DFT results

compound  symmetry  case  functional  result
Co1 Si1 Ti1  P-62m  manganese replacing titanium (MnTi), 11.1% Mn-doped  r²SCAN  D(E) averaged from about 0.4 eV below to about 0.4 eV above EF 0.607 states/eV per atom; spin polarization P close to the Fermi level 3.99 %; total spin magnetic moment of the cell 4.636 μ_B; largest single-site spin moment (m_max) 3.224 μ_B
Ga1 Ir2 Zn1  P4/mmm  neutral gallium on the zinc site (GaZn), 32 atoms/cell  GGA-PBEsol  D(E) averaged from about 0.4 eV below to about 0.4 eV above EF 0.254 states/eV per atom